Compound; Case; Method; Remark; a (fixed at the monolayer value) [Å]; Change in the electrostatic potential step (top vacuum minus bottom vacuum) [mV]; Switchable 2D polarisation (half the magnitude of the change in vertical dipole per unit area) [pC/m]; Interlayer binding energy E_b [meV/Å²]; Maximum interfacial shear stress between the sliding layers [MPa]
bilayer of α-In₂Se₃-type In₂Te₃ (fourfold side down) on α-In₂Se₃-type In₂Te₃ (fourfold side up) sliding from AcBbA BcCaB to AcBbA CaAbC stacking; anion positions in capital letters, lowest atomic plane first; r2SCAN+rVV10; "not checked against measurements; a layer's own planes slip at some shifts, so it may keep its form only by symmetry"; 4.324; 61.1; 0.271; 14.81; 295